First-principles data

LaPd2As2 [I4/mmm]; DFT (PBE); density of states within about 0.2 eV of the Fermi level 0.338 states/eV per atom
NiCuAl3(11-20) [P-3m1], 6.1 Å thick film; DFT (PBEsol) (remark: doubtful); density of states within about 0.2 eV of the Fermi level 0.476 states/eV per atom